DFT results

With r2SCAN+rVV10//rev-vdW-DF2, we obtain for SiF adsorbed on the Ir(100) surface (remark: the same calculation in rev-vdW-DF2 missed its lab check) a formation energy (against HF(g), SiH4(g) and H2(g)) of -4.55 eV.
With RPBE//rev-vdW-DF2, we obtain for atomic O adsorbed on Rh(211) precovered with 3.7 CHC per nm² (1.07 nm² cell) (remark: the same calculation in rev-vdW-DF2 missed its lab check on clean surfaces) a formation energy (against H2O(g) and H2(g)) of 0.84 eV and a change in adsorption energy from the clean surface (positive if weaker) of 0.47 eV.